Computed values

| crystal | symmetry | case | theory | remark | result | expt. |
|---|---|---|---|---|---|---|
| As4 Ga4 Hg1 S1(11-20) surface | R3m | - | HSE06, as a correction to r2SCAN+rVV10 | - | HSE06 depth of the valence band maximum below the vacuum level 5.41 eV; HSE06 electron affinity of the most stable surface 4.12 eV | - |
| dicalcium manganate(100) surface | Cmce | - | HSE06, as a correction to r2SCAN+rVV10 | - | HSE06 depth of the valence band maximum below the vacuum level 5.08 eV; HSE06 electron affinity of the most stable surface 2.31 eV | - |
| GdFeO3-type YVO<sub>3</sub>(100) surface | - | - | HSE06, as a correction to r2SCAN+rVV10 | about 0.8 eV less on a face of like energy | HSE06 depth of the valence band maximum below the vacuum level 4.90 eV; HSE06 electron affinity of the most stable surface 2.57 eV | - |
| Cd1 Cs1 Ho1 Te3(010) surface | Cmcm | - | HSE06, as a correction to r2SCAN+rVV10 | 4f levels left out | HSE06 depth of the valence band maximum below the vacuum level 3.02 eV; HSE06 electron affinity 0.82 eV | - |
| Ag1 F5 Pd2(110) surface | C2/m | - | HSE06, as a correction to r2SCAN+rVV10 | a learned potential puts a cut that couldn't be used 0.30 J/m² lower; the crystal distorts in a learned potential | HSE06 depth of the valence band maximum below the vacuum level 7.38 eV; HSE06 electron affinity of the most stable surface 4.96 eV | - |
| Cu1 Ga1 Te4 Zn2(110) surface | I-42m | - | HSE06, as a correction to r2SCAN+rVV10 | - | HSE06 depth of the valence band maximum below the vacuum level 5.33 eV; HSE06 electron affinity of the most stable surface 3.46 eV | - |
| As1 Mg2 P3 Sn2(11-1) surface | C2 | against: TiO2 | HSE06, as a correction to r2SCAN+rVV10 | about 0.7 eV less on a face of like energy | HSE06 depth of the valence band maximum below the vacuum level 5.74 eV; HSE06 electron affinity 3.82 eV | - |
| Br2 Ge1 I2 Mg1(0001) surface | R-3m | - | HSE06, as a correction to r2SCAN+rVV10 | - | HSE06 depth of the valence band maximum below the vacuum level 6.84 eV; HSE06 electron affinity of the most stable surface 4.01 eV | - |
| O12 Re1 Sc6(0001) surface | R-3 | - | HSE06, as a correction to r2SCAN+rVV10 | - | HSE06 depth of the valence band maximum below the vacuum level 5.25 eV; HSE06 electron affinity of the most stable surface 3.67 eV | - |
| chalcopyrite CuAlS2 | I-42d | (110) surface, atoms: as cut | HSE06, as a correction to r2SCAN+rVV10 | - | HSE06 depth of the valence band maximum below the vacuum level 5.43 eV; HSE06 electron affinity 2.29 eV | - |
| Bi1 Fe1 Mn1 O6 Sr1(11-20) surface | R3 | - | HSE06, as a correction to r2SCAN+U+rVV10 | a learned potential puts a cut that couldn't be used 0.21 J/m² lower | HSE06 depth of the valence band maximum below the vacuum level 7.01 eV; HSE06 electron affinity of the most stable surface 4.51 eV | - |
| γ-cuprous iodide(100) surface | - | - | HSE06, as a correction to r2SCAN+rVV10 | about 0.4 eV less on a face of like energy | HSE06 depth of the valence band maximum below the vacuum level 5.97 eV; HSE06 electron affinity of the most stable surface 3.25 eV | CuI (F-43m): ionisation energy 6 eV (photoemission threshold), electron affinity 3 eV |